* amorphous Al2O3 with 7.2 OH per nm², surface Al atom (bonded to 4 O, and to F of the adsorbate; 1.5 Å below the adsorbate-free surface's top heavy atom) beside reacted SF4 (split into F2OS (with O from the slab, with no bond to the surface), HF (with H from the slab, with no bond to the surface) and F (on Al)), coverage 0.90 per nm²: r²SCAN ΔSCF on r²SCAN+rVV10 geometries (remark: its lab check passed, but had no case like this; one small patch, and a learned potential made the glass; the surface is metastable, as it has a lower form; its calibration, in a metal, may not carry over; other products may be lower) core-level Al 2p3/2 binding energy (from the vacuum level of the adsorbate-free surface, calibrated to one measured line) 79.83 eV
* bare (110) face of RuAl, surface Al atom (bonded to 6 Ru and 4 Al, and to As of the adsorbate; level with the adsorbate-free surface's top heavy atom) beside reacted AsH3 (split into AsH (on Al and Ru) and 2 × H (on Ru)), coverage 1.00 per nm²: RPBE ΔSCF on r²SCAN+rVV10 geometries (remark: its lab check passed, but had no case like this; its calibration, in a metal, may not carry over; other products may be lower) core-level Al 2p3/2 binding energy (from the Fermi level, calibrated to one measured line) 72.12 eV
* bare (110) face of NiAl, Al atom (bonded to 2 C, and to 2 Ni of the surface) of intact adsorbed AlHMe2, coverage 1.08 per nm²: r²SCAN ΔSCF on r²SCAN+rVV10 geometries (remark: its lab check passed, but had no case like this; partly dissociated, with a bond stretched by over 18%; its calibration, in a metal, may not carry over) core-level Al 2p3/2 binding energy (from the Fermi level, calibrated to one measured line) 72.26 eV
* bare (10$\bar{1}$0) face of AlN, surface Al atom (bonded to 3 N, and to Br of the adsorbate; 0.1 Å above the adsorbate-free surface's top heavy atom) beside reacted HBr (split into Br (on Al) and H (on N)), coverage 1.08 per nm²: PBEsol ΔSCF on r²SCAN+rVV10 geometries (remark: its lab check passed, but had no case like this; its calibration, in a metal, may not carry over; other products may be lower) core-level Al 2p3/2 binding energy (from the vacuum level of the adsorbate-free surface, calibrated to one measured line) 78.21 eV